formula, space group, case, method, total net spin on carbon atoms [electrons], total net spin on silicon atoms [electrons]
4H-SiC, P63mc, "Si on C's site next to Si on C's site, 4H polytype, charge +1, spin 1/2, on the hexagonal site of C and the hexagonal site of C, about Cs symmetry", PBEsol on HSE06 geometries, 0.31, 0.69